At the r2SCAN level, the 119Sn nuclear gamma resonance (NGR) spectrum of Sc3Ni2IrSn3 (No. 189) shows a Sn isomer shift relative to CaSnO3 or SnO2 of 1.58 mm/s, a Mössbauer quadrupole splitting of tin of -0.85 mm/s, a Sn-site V_zz of 9.84 ×10²¹ V/m² and a η of the EFG at Sn of 0.49.
According to r2SCAN+rVV10, Ga2TeSeS (Cc) has an electron DOS mass m_de of 0.36 m₀, a N_C (300 K) of 5.4e+18 cm^-3, an energy distance from the lowest conduction band to the next of 0.00 eV, a hole eff. mass of 1.1 m₀, a density-of-states mass m_d* for holes of 2.1 m₀ and a N_v at room temperature of 7.9e+19 cm^-3.